First-principles data

With PBEsol, we obtain for Rb2Ag2HfTe4 in C2/m (+2% biaxial strain in the (001) plane) an energy relative to the unstrained structure of 4.440 meV/atom and an average of the two in-plane principal stresses (tension taken as positive) of 1.141 GPa.
Calculations on Al3Cu2Pd in P4/mmm, tetragonal ((001) in-plane biaxial strain of +1.6%, no out-of-plane cell relaxation) with MACE-MPA-0 (machine-learned potential) yield an energy relative to the unstrained structure of 5.147 meV/atom and an average of the two in-plane principal stresses (tension taken as positive) of 3.602 GPa.
With TM, we obtain for ordered Sn0.5Ge0.5Se in C2/m, monoclinic (uniaxial [0001] strain of -2%) an energy relative to the unstrained structure of 1.649 meV/atom and a uniaxial stress (+ tensile, − compressive) of -1.162 GPa.
Calculations on Al2GaP3 in P3m1, trigonal (uniaxial [0001] strain of +0.8%) with MACE-MPA-0 (machine-learned potential) yield an energy relative to the unstrained structure of 0.602 meV/atom and a uniaxial stress (+ tensile, − compressive) of 1.160 GPa.